Calculated properties

Formula, Case, Method, Result
Pd_6 cluster supported on a MoSe2 monolayer, energetically preferred 3D or upright adsorption geometry, r2SCAN+rVV10, "closest Pd···Pd contact within the cluster 2.57 Å; min. distance to a surface selenium atom 2.40 Å; total Bader charge of the cluster -0.01 e; cluster net spin magnetic moment from Hirshfeld analysis 0.0 μB; binding energy of the cluster to the surface, relative to the free cluster in the same frozen geometry (positive if bound) 5.77 eV"
"a 6-atom Pd cluster on a free monolayer of MoS2, with one top S in 16 missing", lowest heaped or upright form, r2SCAN+rVV10, "closest Pd···Pd contact within the cluster 2.59 Å; min. distance to a surface sulfur atom 2.34 Å; total Bader charge of the cluster 0.15 e; cluster net spin magnetic moment from Hirshfeld analysis 1.7 μB; binding energy of the cluster to the surface, relative to the free cluster in the same frozen geometry (positive if bound) 7.71 eV"
Pd_6 cluster on the clean TiC(100) surface, energetically preferred 3D or upright adsorption geometry, r2SCAN+rVV10, "closest Pd···Pd contact within the cluster 2.64 Å; min. distance to a surface carbon atom 1.98 Å; total Bader charge of the cluster -1.04 e; cluster net spin magnetic moment from Hirshfeld analysis 0.0 μB; binding energy of the cluster to the surface, relative to the free cluster in the same frozen geometry (positive if bound) 12.86 eV"